Computed values

We ran PBEsol on PdCo(101̄0) surface [R3̄m] (film thickness 3.8 Å) and found that its mean distance to the nearest neighbour is 2.449 Å, its distance between the film's outermost nuclei is 2.824 Å and its shortest distance between two atoms is 2.306 Å.
When Bi₃SbSe₃Te₃(0 1 0) surface [Cm] (film thickness 8.5 Å) is calculated with PBEsol, the mean distance to the nearest neighbour is 2.736 Å, the distance between the film's outermost nuclei is 9.829 Å and the shortest distance between two atoms is 2.551 Å.